DFT results

formula & space group & case & functional & remark & result \\
\hline
amorphous InGaZnO4 slab, bare before 3.4 HBr per nm² were added & - & recoil ejection of Br from the surface, one trajectory with 4.614 eV imparted along the outward normal to the topmost atom, Br, held to the surface by 1 Br-In bond, 1.16 nm² surface cell at 0 K & r2SCAN molecular dynamics & the fragment may still share charge with the slab where its flight was stopped; a learned potential made the glass & force on Br at 155.8 fs (positive back toward the surface) 0.29 eV/Å \\
cubic Rh & Fm-3m & cleavage fracture on a (111) plane decorated with In_Rh substitutional defects, In areal density 4.0 nm⁻², i.e. 1 per 4 in-plane primitive cells, uncharged cell, interlayer spacing 2.19 Å at the cut & r2SCAN & not checked against measurements; r2SCAN probably overstates the clean faces' magnetism & rigid ΔW_sep per In atom (doped minus pure crystal) -0.81 eV; critical cleavage stress σc for rigid separation 30.6 GPa; change in peak cohesive stress (σ_max − σ_max,pure)/σ_max,pure -11.5 % \\